Calculated properties

NaLi$_{2}$AsO$_{4}$ [Pmn2$_{1}$]
functional: r²SCAN+rVV10
ρ: 3.25 g cm⁻³
ΔE vs. competing phases: -12 meV per atom
E$_{coh}$: 4.39 eV/atom

zircon-type ErVO$_{4}$
functional: r²SCAN
ρ: 6.03 g cm⁻³
ΔE vs. competing phases: -158 meV per atom

BaCuTe$_{2}$ [P4/nmm]
functional: r²SCAN+rVV10
ρ: 6.21 g cm⁻³
ΔE vs. competing phases: 12 meV per atom
E$_{coh}$: 3.90 eV/atom
total density of states (TDOS) at E$_{F}$: 0.19 per eV per atom

ordered ZnSe$_{0.5}$S$_{0.5}$ [P$\bar{4}$m2]
functional: GGA-PBEsol
ρ: 4.84 g cm⁻³
ΔE vs. competing phases: 10 meV per atom

hexagonal FeInO$_{3}$
functional: r²SCAN+U
ρ: 6.14 g cm⁻³
ΔE vs. competing phases: 11 meV per atom

TiCu$_{6}$Zn [C2/m]
functional: r²SCAN+rVV10
ρ: 8.47 g cm⁻³
ΔE vs. competing phases: 19 meV per atom
E$_{coh}$: 4.00 eV/atom
total density of states (TDOS) at E$_{F}$: 0.34 per eV per atom

Lu$_{16}$Bi$_{15}$MoO$_{48}$ [R3]
functional: r²SCAN
ρ: 9.46 g cm⁻³
ΔE vs. competing phases: 80 meV per atom
E$_{coh}$: 5.60 eV/atom

Sr$_{3}$Al$_{2}$O$_{6}$ [I4/mmm]
functional: r²SCAN
ρ: 4.84 g cm⁻³
ΔE vs. competing phases: 44 meV per atom
E$_{coh}$: 5.86 eV/atom

Bi$_{2}$OSe$_{2}$ [P4/nmm]
functional: rev-vdW-DF2
ρ: 8.08 g cm⁻³
ΔE vs. competing phases: 36 meV per atom

Sc$_{3}$Rh$_{2}$In$_{3}$ [Cmcm]
functional: r²SCAN
ρ: 6.93 g cm⁻³
ΔE vs. competing phases: 144 meV per atom
E$_{coh}$: 4.40 eV/atom
total density of states (TDOS) at E$_{F}$: 0.55 per eV per atom

chalcopyrite MgSnAs2 [I-42d]
functional: r²SCAN
ρ: 4.40 g cm⁻³
ΔE vs. competing phases: -40 meV per atom
E$_{coh}$: 3.09 eV/atom

Pb$_{5}$Hf$_{5}$O$_{14}$ [P1]
functional: r²SCAN+U+rVV10
ρ: 10.03 g cm⁻³
ΔE vs. competing phases: 139 meV per atom